We ran PBEsol on rescaled r2SCAN geometries on cleavage fracture along a (111) sheet of Li_i defects in C (Fd-3m) (lithium sheet concentration 4.56/nm², equivalent to 1 in every 4 primitive planar cells, neutral supercell, split at an interlayer distance of 1.54 Å) (remark: not checked against measurements; may be of another magnetic state) and found that its change in the rigid work of separation per Li atom (from the pure crystal's) is -7.33 eV, its peak traction (in rigid separation, estimated at r2SCAN's peak opening) is 57.4 GPa and its relative change in the peak traction (from the pure crystal's, estimated at r2SCAN's peak opening) is -46.0 %.